Calculated properties

1. Cs2 Hg1 Se4 Sn1 in I-4: PBEsol elastic constant C44 6.43 GPa
2. Bi1 Cd1 Ga1 Se1 in R3m: r2SCAN density 6.414 g/cm³, mean distance to the nearest neighbour 2.593 Å, lattice constant a 4.416 Å, lattice constant c 21.61 Å, mean distance from the Bi site to its 4 nearest neighbours 2.754 Å
3. Mg1 Rh1 Zr2 in P4mm: r2SCAN density of states within about 0.2 eV of the Fermi level 0.464 states/eV per atom, mean Fermi velocity 4.213 10⁵ m/s
4. RbCsCd2As2 in P-3m1, on the lattice of RbCsZn2As2: HSE06 computed band gap 0.66 eV
5. Mo3 N4 Ru1 in P-3m1: PBEsol formation energy -0.33 eV/atom
6. Pt1 Se8 Sn1 Zr2 in P3m1, biaxial ε_∥ = +2%, (0001) plane: rVV10 lowest optical phonon at the zone centre (negative if imaginary) 16.72 cm⁻¹
7. Al2 In1 O6 Sc1 in P-3m1: HSE06+BSE refractive index at 589 nm with excitons 1.995
8. ordered Mg0.75Hg0.25S in P-43m, biaxial ε_∥ = +3%, (110) plane: r2SCAN lowest optical phonon at the zone centre (negative if imaginary) 56.97 cm⁻¹, mean electronic relative permittivity 4.652, long-wavelength refractive index (mean over directions) 2.157
9. Au1 Cl1 I2 Rb4 in P2/m: HSE06+BSE binding energy of the lowest direct exciton 1.490 eV
10. Ir1 Rh1 in P-6m2: PET-OMAD-S (machine-learned potential) bulk modulus 332 GPa
11. Ca2Sn3Al in Cm: r2SCAN density 4.774 g/cm³, mean distance to the nearest neighbour 2.973 Å, lattice constant a 11.88 Å, lattice constant b 4.557 Å, lattice constant c 7.442 Å, β of the conventional cell 126.9 °
12. As1 Pt1 Sc1 in F-43m: MACE-MPA-0 (machine-learned potential) shear modulus (Hill average) 33.07 GPa, Young's modulus (Hill average) 90.88 GPa, elastic constant C11 150.1 GPa, elastic constant C12 105.4 GPa, elastic constant C44 43.00 GPa, Poisson's ratio (Hill average) 0.374